First-principles data

tetragonal LaZn4Ge3 (P4/mmm, no. 123) / r2SCAN / electric field gradient V_zz at La: 2.29 ×10²¹ V/m² / EFG asymmetry parameter η at the La site: 0.00 / La quadrupolar coupling magnitude: 11.4 MHz / highest zero-field quadrupole resonance frequency of the La nuclei: 2.44 MHz / electric field gradient V_zz at Zn: -2.59 ×10²¹ V/m² / EFG asymmetry parameter η at the Zn site: 0.01
orthorhombic Rb2LiAlP2 (Ibam, no. 72) / r2SCAN+rVV10 / electric field gradient V_zz at Rb: -1.35 ×10²¹ V/m² / EFG asymmetry parameter η at the Rb site: 0.03 / Rb quadrupolar coupling magnitude: 4.37 MHz / highest zero-field quadrupole resonance frequency of the Rb nuclei: 2.19 MHz / electric field gradient V_zz at Li: 0.137 ×10²¹ V/m² / EFG asymmetry parameter η at the Li site: 0.04
Nb2W6Mo3 (C2/m) / r2SCAN / electric field gradient V_zz at Nb: 2.89 ×10²¹ V/m² / EFG asymmetry parameter η at the Nb site: 0.38 / Nb quadrupolar coupling magnitude: 22.4 MHz / highest zero-field quadrupole resonance frequency of the Nb nuclei: 3.69 MHz
hexagonal Y3RuIn3Sn2 (P-62m, no. 189) / r2SCAN / electric field gradient V_zz at In: -18.7 ×10²¹ V/m² / EFG asymmetry parameter η at the In site: 0.13 / In quadrupolar coupling magnitude: 348 MHz / highest zero-field quadrupole resonance frequency of the In nuclei: 58.0 MHz / electric field gradient V_zz at Sn: -12.4 ×10²¹ V/m² / EFG asymmetry parameter η at the Sn site: 0.00